With DFT (r2SCAN), we obtain for a complex of silicon at the hafnium position and silicon at the hafnium position in monoclinic HfO2 [P21/c] (charge -2, C1 symmetry, local vibrational mode: the 2nd highest of 2, mainly a stretch of O-Si) (remark: its lab check passed, but had no case like this; may lie within the host's longitudinal optical band) an isotopic shift of the harmonic frequency on replacing both ²⁸Si atoms of the defect with ³⁰Si of -9.0 cm-1 and a Δω_harm (¹⁶O → ¹⁸O at an O site 1.66 Å from the defect Si) of -13.5 cm-1.

With DFT (r2SCAN), we obtain for a complex of a carbon interstitial defect and substitutional arsenic in Si-I (charge -1, Cs symmetry, local vibrational mode: the highest of 2) a harmonic isotopic shift Δν relative to ¹²C on ¹³C labeling of the defect's C atom of -31.6 cm-1.

Calculations on a complex of magnesium at the silicon position and arsenic at the silicon position in 4H-SiC (4H polytype, charge +1, Cs symmetry, local vibrational mode: the highest of 4, mostly of atoms other than the defect's Mg, in a phonon gap) with DFT (r2SCAN) (remark: its lab check passed, but had no case like this) yield a Δω_harm (²⁴Mg → ²⁶Mg at the defect Mg) of -1.7 cm-1 and a harmonic wavenumber shift on replacing ¹²C with ¹³C at a neighboring site 2.07 Å from the defect Mg atom of -18.6 cm-1.

With DFT (r2SCAN), we obtain for the nitrogen self-interstitial in β-Si3N4 (charge -1, C1 symmetry, local vibrational mode: the highest of 2 found about its light atoms, in a phonon gap) (remark: its lab check passed, but had no case like this; the structure may be metastable in r2SCAN; the defect has a further local mode, which wasn't calculated) a harmonic wavenumber shift Δν for ¹⁵N-for-¹⁴N substitution at the defect's nitrogen atom of -8.1 cm-1 and a Δω_harm (¹⁴N → ¹⁵N, one N at 1.54 Å from the defect N) of -6.9 cm-1.

Calculations on a complex of a hydrogen interstitial defect and nitrogen at the oxygen position in alpha-Al2O3 [R-3c] (charge 0, C1 symmetry, local vibrational mode: the 2nd highest of 3, a bend or wag of H across its bond to N) with DFT (r2SCAN) yield a deuterium isotopic shift Δν in the harmonic approximation (D substituted for the defect H) of -337.1 cm-1 and a ratio of harmonic wavenumbers before and after replacing the H atom in the defect with deuterium of 1.367.

With DFT (r2SCAN), we obtain for interstitial N in wurtzite GaN [P63mc] (charge +2, C1 but nearly Cs symmetry, local vibrational mode: the 3rd highest of 3, an asymmetric Ga-N-Ga stretch, in a phonon gap) (remark: its lab check passed, but had no case like this) a harmonic wavenumber shift Δν for ¹⁵N-for-¹⁴N substitution at the defect's nitrogen atom of -8.8 cm-1.

Calculations on a complex of hafnium at the silicon position and carbon at the silicon position in α-quartz SiO2 (charge +1, C1 symmetry, local vibrational mode: the 2nd highest of 2) with DFT (r2SCAN) (remark: its lab check passed, but had no case like this) yield a harmonic isotopic shift Δν relative to ¹²C on ¹³C labeling of the defect's C atom of -38.9 cm-1.

With DFT (r2SCAN), we obtain for a complex of a hydrogen interstitial defect and aluminum at the hafnium position in monoclinic HfZrO4 [Pc] (polar orthorhombic phase, Hf and Zr in alternate (001) planes, charge -2, C1 symmetry, local vibrational mode: the 3rd highest of 3) a deuterium isotopic shift Δν in the harmonic approximation (D substituted for the defect H) of -280.7 cm-1, a ratio of harmonic wavenumbers before and after replacing the H atom in the defect with deuterium of 1.347 and a Δω_harm (¹⁶O → ¹⁸O at an O site 2.28 Å from the defect H) of -1.8 cm-1.

With DFT (r2SCAN), we obtain for a complex of a hydrogen interstitial defect and silicon at the gallium position in CuAu-I ordered InGaAs2 (In and Ga in alternate (001) planes (the real alloy is mostly random), charge 0, Cs symmetry, local vibrational mode: the 3rd highest of 5, a bend or wag of H across its bond to Si) a deuterium isotopic shift Δν in the harmonic approximation (D substituted for the defect H) of -233.4 cm-1 and a ratio of harmonic wavenumbers before and after replacing the H atom in the defect with deuterium of 1.401.

With DFT (r2SCAN), we obtain for a complex of the oxygen self-interstitial and titanium at the gallium position in β-Ga2O3 [C2/m] (charge +1, at a 6-fold site of Ga and a 3-fold site of O, C1 symmetry, local vibrational mode: the only one, mainly a stretch of O-O) (remark: its lab check passed, but had no case like this) a harmonic ¹⁶O → ¹⁸O isotope shift for the defect O atom of -17.9 cm-1 and a ν_harm(¹⁸O) − ν_harm(¹⁶O) for substitution of one oxygen atom 1.49 Å from the O of the defect of -25.5 cm-1.

Calculations on a complex of a hydrogen interstitial defect and nitrogen at the oxygen position in cubic In2O3 (charge 0, C1 symmetry, local vibrational mode: the 2nd highest of 4, a bend or wag of H across its bond to N) with DFT (r2SCAN) yield a deuterium isotopic shift Δν in the harmonic approximation (D substituted for the defect H) of -288.2 cm-1 and a ratio of harmonic wavenumbers before and after replacing the H atom in the defect with deuterium of 1.398.

With DFT (r2SCAN), we obtain for a complex of a hydrogen interstitial defect and a hydrogen interstitial defect in hafnon (HfSiO4) (charge 0, C2 symmetry, local vibrational mode: the highest of 2, mainly a stretch of H-H) a harmonic isotopic wavenumber shift for H → D substitution at both H sites of the defect of -1304.2 cm-1 and a ratio of harmonic wavenumbers before and after replacing both H atoms in the defect with deuterium of 1.414.